DFT results

Task: estimate the r2SCAN meta-GGA result for tetragonal F6InKRb2 (remark: has imaginary modes).
Answer: maximum imaginary frequency in the phonon spectrum (given as negative) -15 cm^-1 and phonon cutoff frequency 500 cm^-1